First-principles data

With DFT (r2SCAN), we obtain for Cu2FeGeSe4 (I-42m) a theoretical density of 5.48 g cm⁻³, a decomposition energy ΔEd (compound minus competing phases) of 13 meV atom⁻¹ and a cohesive energy of the solid of 3.63 eV/atom. As measured, it has a density of 5.47 g/cm³ (tetragonal, calculated from X-ray cell).